Calculations on Mo₄RhCr₃Cu₆O₂₄ in R-3 with r²SCANh yield a formation energy of -1.66 eV per atom.

With a learned potential, harmonic, on a structure that the potential relaxed and DFT didn't, we obtain for titanium orthosilicate in Cmcm a lowest optical phonon at Γ (negative if imaginary) by a learned potential of 52 cm⁻¹, a highest phonon at Γ without the LO shift by a learned potential of 1030 cm⁻¹, a lowest phonon among the waves that double the cell (negative if imaginary) by a learned potential of 3 cm⁻¹, a most imaginary phonon (negative, or 0 if there is none) by a learned potential of 0 cm⁻¹, a top of the phonon spectrum by a learned potential of 1174 cm⁻¹ and a mean phonon frequency by a learned potential of 489 cm⁻¹.

With r²SCAN+rVV10, we obtain for BeHg₄Te₅ in I-4 a formation energy of -0.21 eV per atom.

Calculations on SnCs₃PTe₂ in P2₁/c with r²SCAN+rVV10 yield a volume of 42.3 Å³ per atom.

Calculations on MoWSe₂S₂ in Pmc2₁ with r²SCAN+rVV10 yield a formation energy of -0.81 eV per atom.

Calculations on PbGeTe₂ in R3m with r²SCAN+rVV10 yield a formation energy of -0.23 eV per atom.

Calculations on MoZnN₂ in P6₃mc with r²SCAN+rVV10 yield a volume of 10.4 Å³ per atom.

With r²SCAN, we obtain for Ta₂HfMg₃La₄Ba₂O₁₈ in P2₁/c a net magnetic moment of 0.00 μB per atom.

Calculations on Ta5NiGa3 in P63/mcm with r²SCAN yield a formation energy of -0.27 eV per atom.

Calculations on Au₄PtH in R-3m with r²SCAN+D4 yield a net magnetic moment of 0.00 μB per atom.

With r²SCAN with the gap of HSE06, with independent particles, we obtain for W₇Sc₈Gd₈TeO₄₈ in P1 a film's extinction coefficient k at 193 nm of 1.09 and a film's refractive index n at 193 nm of 2.15.

With Boltzmann equation in r²SCAN, we obtain for Ti₂SiN in P6₃/mmc (temperature: 300) a mean width of the phonons, as a share of their frequency, at 300 K by the Boltzmann equation in r2SCAN of 1.10 % and a share of the lattice thermal conductivity that is tunnelling between modes at 300 K by the Boltzmann equation in r2SCAN of 1.00 %.